crystal, symmetry, system, functional, result
InAl2N3, "Cmc21, #36", -, "r2SCAN, harmonic", "lowest optical phonon at Γ (negative if imaginary) by r2SCAN 132 cm⁻¹; highest phonon at Γ without the LO shift by r2SCAN 724 cm⁻¹; lowest phonon among the waves that double the cell (negative if imaginary) by r2SCAN 100 cm⁻¹; most imaginary phonon (negative, or 0 if there is none) by r2SCAN 0 cm⁻¹; top of the phonon spectrum by r2SCAN 845 cm⁻¹; mean phonon frequency by r2SCAN 463 cm⁻¹"
BaTa6O16, "Amm2, #38", -, "r2SCAN, harmonic", "lowest optical phonon at Γ (negative if imaginary) by r2SCAN -54 cm⁻¹; highest phonon at Γ without the LO shift by r2SCAN 895 cm⁻¹; lowest phonon among the waves that double the cell (negative if imaginary) by r2SCAN -51 cm⁻¹; most imaginary phonon (negative, or 0 if there is none) by r2SCAN -54 cm⁻¹; top of the phonon spectrum by r2SCAN 979 cm⁻¹"
BiZn8Sc15O32, R-3m, -, "r2SCAN, harmonic", "lowest optical phonon at Γ (negative if imaginary) by r2SCAN 64 cm⁻¹; highest phonon at Γ without the LO shift by r2SCAN 625 cm⁻¹; lowest phonon among the waves that double the cell (negative if imaginary) by r2SCAN 54 cm⁻¹; most imaginary phonon (negative, or 0 if there is none) by r2SCAN 0 cm⁻¹; top of the phonon spectrum by r2SCAN 663 cm⁻¹; mean phonon frequency by r2SCAN 346 cm⁻¹"
Y3Co2Si7, "Cmmm, #65", -, "r2SCAN, harmonic", "lowest optical phonon at Γ (negative if imaginary) by r2SCAN -67 cm⁻¹; highest phonon at Γ without the LO shift by r2SCAN 439 cm⁻¹; lowest phonon among the waves that double the cell (negative if imaginary) by r2SCAN -244 cm⁻¹; most imaginary phonon (negative, or 0 if there is none) by r2SCAN -244 cm⁻¹; top of the phonon spectrum by r2SCAN 449 cm⁻¹"
Li2TiN2, "P-3m1, #164", -, "r2SCAN, harmonic", "lowest optical phonon at Γ (negative if imaginary) by r2SCAN 112 cm⁻¹; highest phonon at Γ without the LO shift by r2SCAN 699 cm⁻¹; lowest phonon among the waves that double the cell (negative if imaginary) by r2SCAN -142 cm⁻¹; most imaginary phonon (negative, or 0 if there is none) by r2SCAN -142 cm⁻¹; top of the phonon spectrum by r2SCAN 748 cm⁻¹"
TiTa2C2, C2/c, -, "r2SCAN, harmonic", "lowest optical phonon at Γ (negative if imaginary) by r2SCAN 109 cm⁻¹; highest phonon at Γ without the LO shift by r2SCAN 717 cm⁻¹; lowest phonon among the waves that double the cell (negative if imaginary) by r2SCAN 40 cm⁻¹; most imaginary phonon (negative, or 0 if there is none) by r2SCAN 0 cm⁻¹; top of the phonon spectrum by r2SCAN 717 cm⁻¹; mean phonon frequency by r2SCAN 364 cm⁻¹"
Hf8C2O, "C2/m, #12", -, "r2SCAN, harmonic", "lowest optical phonon at Γ (negative if imaginary) by r2SCAN 27 cm⁻¹; highest phonon at Γ without the LO shift by r2SCAN 630 cm⁻¹; lowest phonon among the waves that double the cell (negative if imaginary) by r2SCAN 55 cm⁻¹; most imaginary phonon (negative, or 0 if there is none) by r2SCAN 0 cm⁻¹; top of the phonon spectrum by r2SCAN 632 cm⁻¹; mean phonon frequency by r2SCAN 233 cm⁻¹"
V2B, "I4/mcm, #140", -, "r2SCAN, harmonic", "lowest optical phonon at Γ (negative if imaginary) by r2SCAN -214 cm⁻¹; highest phonon at Γ without the LO shift by r2SCAN 634 cm⁻¹; lowest phonon among the waves that double the cell (negative if imaginary) by r2SCAN -106 cm⁻¹; most imaginary phonon (negative, or 0 if there is none) by r2SCAN -214 cm⁻¹; top of the phonon spectrum by r2SCAN 634 cm⁻¹"
PdCd7Si8As4P12, P1, -, "r2SCAN, harmonic", "lowest optical phonon at Γ (negative if imaginary) by r2SCAN 51 cm⁻¹; highest phonon at Γ without the LO shift by r2SCAN 490 cm⁻¹; lowest phonon among the waves that double the cell (negative if imaginary) by r2SCAN 44 cm⁻¹; most imaginary phonon (negative, or 0 if there is none) by r2SCAN 0 cm⁻¹; top of the phonon spectrum by r2SCAN 494 cm⁻¹; mean phonon frequency by r2SCAN 246 cm⁻¹"
Ti2Si2O7, "C2/m, #12", -, "harmonic phonons (r2SCAN, with PBEsol+U's Born charges)", "lowest optical phonon at Γ (negative if imaginary) by r2SCAN 122 cm⁻¹; highest phonon at Γ without the LO shift by r2SCAN 1185 cm⁻¹; lowest phonon among the waves that double the cell (negative if imaginary) by r2SCAN 84 cm⁻¹; most imaginary phonon (negative, or 0 if there is none) by r2SCAN 0 cm⁻¹; top of the phonon spectrum by r2SCAN 1250 cm⁻¹; mean phonon frequency by r2SCAN 477 cm⁻¹"
MgTiN2, "R-3m, #166", -, "r2SCAN, harmonic", "lowest optical phonon at Γ (negative if imaginary) by r2SCAN -49 cm⁻¹; highest phonon at Γ without the LO shift by r2SCAN 697 cm⁻¹; lowest phonon among the waves that double the cell (negative if imaginary) by r2SCAN -99 cm⁻¹; most imaginary phonon (negative, or 0 if there is none) by r2SCAN -99 cm⁻¹; top of the phonon spectrum by r2SCAN 722 cm⁻¹"
cupromolybdite (Cu3Mo2O9), -, -, "harmonic phonons (r2SCAN, with PBEsol+U's Born charges)", "lowest optical phonon at Γ (negative if imaginary) by r2SCAN 20 cm⁻¹; highest phonon at Γ without the LO shift by r2SCAN 996 cm⁻¹; lowest phonon among the waves that double the cell (negative if imaginary) by r2SCAN 23 cm⁻¹; most imaginary phonon (negative, or 0 if there is none) by r2SCAN 0 cm⁻¹; top of the phonon spectrum by r2SCAN 998 cm⁻¹; mean phonon frequency by r2SCAN 362 cm⁻¹"
cubic titanium disulphide, "Fd-3m, #227", -, "r2SCAN, harmonic", "lowest optical phonon at Γ (negative if imaginary) by r2SCAN -59 cm⁻¹; highest phonon at Γ without the LO shift by r2SCAN 382 cm⁻¹; lowest phonon among the waves that double the cell (negative if imaginary) by r2SCAN 45 cm⁻¹; most imaginary phonon (negative, or 0 if there is none) by r2SCAN -59 cm⁻¹; top of the phonon spectrum by r2SCAN 394 cm⁻¹"
Ti2V2C3, C2/m, -, "r2SCAN, harmonic", "lowest optical phonon at Γ (negative if imaginary) by r2SCAN 228 cm⁻¹; highest phonon at Γ without the LO shift by r2SCAN 733 cm⁻¹; lowest phonon among the waves that double the cell (negative if imaginary) by r2SCAN 125 cm⁻¹; most imaginary phonon (negative, or 0 if there is none) by r2SCAN 0 cm⁻¹; top of the phonon spectrum by r2SCAN 739 cm⁻¹; mean phonon frequency by r2SCAN 437 cm⁻¹"
lead aluminate, "Ama2, #40", -, "r2SCAN, harmonic", "lowest optical phonon at Γ (negative if imaginary) by r2SCAN 51 cm⁻¹; highest phonon at Γ without the LO shift by r2SCAN 892 cm⁻¹; lowest phonon among the waves that double the cell (negative if imaginary) by r2SCAN 37 cm⁻¹; most imaginary phonon (negative, or 0 if there is none) by r2SCAN 0 cm⁻¹; top of the phonon spectrum by r2SCAN 950 cm⁻¹; mean phonon frequency by r2SCAN 412 cm⁻¹"
Th2Ge, "I4/mcm, #140", -, "r2SCAN+rVV10, harmonic", "lowest optical phonon at Γ (negative if imaginary) by r2SCAN 51 cm⁻¹; highest phonon at Γ without the LO shift by r2SCAN 173 cm⁻¹; lowest phonon among the waves that double the cell (negative if imaginary) by r2SCAN 56 cm⁻¹; most imaginary phonon (negative, or 0 if there is none) by r2SCAN 0 cm⁻¹; top of the phonon spectrum by r2SCAN 174 cm⁻¹; mean phonon frequency by r2SCAN 107 cm⁻¹"
Ti4Cd2N, "Fd-3m, #227", -, "r2SCAN+rVV10, harmonic", "lowest optical phonon at Γ (negative if imaginary) by r2SCAN 48 cm⁻¹; highest phonon at Γ without the LO shift by r2SCAN 443 cm⁻¹; lowest phonon among the waves that double the cell (negative if imaginary) by r2SCAN 40 cm⁻¹; most imaginary phonon (negative, or 0 if there is none) by r2SCAN 0 cm⁻¹; top of the phonon spectrum by r2SCAN 443 cm⁻¹; mean phonon frequency by r2SCAN 221 cm⁻¹"
La-4310, "I4/mmm, #139", -, "r2SCAN, harmonic", "lowest optical phonon at Γ (negative if imaginary) by r2SCAN 61 cm⁻¹; highest phonon at Γ without the LO shift by r2SCAN 639 cm⁻¹; lowest phonon among the waves that double the cell (negative if imaginary) by r2SCAN -232 cm⁻¹; most imaginary phonon (negative, or 0 if there is none) by r2SCAN -232 cm⁻¹; top of the phonon spectrum by r2SCAN 639 cm⁻¹"
Ti2CN, "R-3m, #166", -, "r2SCAN, harmonic", "lowest optical phonon at Γ (negative if imaginary) by r2SCAN 222 cm⁻¹; highest phonon at Γ without the LO shift by r2SCAN 715 cm⁻¹; lowest phonon among the waves that double the cell (negative if imaginary) by r2SCAN 156 cm⁻¹; most imaginary phonon (negative, or 0 if there is none) by r2SCAN 0 cm⁻¹; top of the phonon spectrum by r2SCAN 717 cm⁻¹; mean phonon frequency by r2SCAN 423 cm⁻¹"
Al2Si2O7, "C2/c, #15", -, "r2SCAN, harmonic", "lowest optical phonon at Γ (negative if imaginary) by r2SCAN 130 cm⁻¹; highest phonon at Γ without the LO shift by r2SCAN 1130 cm⁻¹; lowest phonon among the waves that double the cell (negative if imaginary) by r2SCAN 97 cm⁻¹; most imaginary phonon (negative, or 0 if there is none) by r2SCAN 0 cm⁻¹; top of the phonon spectrum by r2SCAN 1182 cm⁻¹; mean phonon frequency by r2SCAN 539 cm⁻¹"
Ag2SnSe2S, Cmc21, element: Ag, "r2SCAN+rVV10, harmonic", "lowest optical phonon at Γ (negative if imaginary) by r2SCAN 22 cm⁻¹; highest phonon at Γ without the LO shift by r2SCAN 304 cm⁻¹; lowest phonon among the waves that double the cell (negative if imaginary) by r2SCAN 5 cm⁻¹; most imaginary phonon (negative, or 0 if there is none) by r2SCAN 0 cm⁻¹; top of the phonon spectrum by r2SCAN 314 cm⁻¹; mean phonon frequency by r2SCAN 133 cm⁻¹"
OsAsSe, "P21/c, #14", -, "r2SCAN, harmonic", "lowest optical phonon at Γ (negative if imaginary) by r2SCAN 117 cm⁻¹; highest phonon at Γ without the LO shift by r2SCAN 310 cm⁻¹; lowest phonon among the waves that double the cell (negative if imaginary) by r2SCAN 75 cm⁻¹; most imaginary phonon (negative, or 0 if there is none) by r2SCAN 0 cm⁻¹; top of the phonon spectrum by r2SCAN 310 cm⁻¹; mean phonon frequency by r2SCAN 202 cm⁻¹"
Nb3Te, "Pm-3n, #223", -, "r2SCAN, harmonic", "lowest optical phonon at Γ (negative if imaginary) by r2SCAN 115 cm⁻¹; highest phonon at Γ without the LO shift by r2SCAN 267 cm⁻¹; lowest phonon among the waves that double the cell (negative if imaginary) by r2SCAN 83 cm⁻¹; most imaginary phonon (negative, or 0 if there is none) by r2SCAN 0 cm⁻¹; top of the phonon spectrum by r2SCAN 267 cm⁻¹; mean phonon frequency by r2SCAN 169 cm⁻¹"
Ca2InN, "Cmcm, #63", -, "r2SCAN, harmonic", "lowest optical phonon at Γ (negative if imaginary) by r2SCAN 48 cm⁻¹; highest phonon at Γ without the LO shift by r2SCAN 484 cm⁻¹; lowest phonon among the waves that double the cell (negative if imaginary) by r2SCAN 35 cm⁻¹; most imaginary phonon (negative, or 0 if there is none) by r2SCAN 0 cm⁻¹; top of the phonon spectrum by r2SCAN 490 cm⁻¹; mean phonon frequency by r2SCAN 211 cm⁻¹"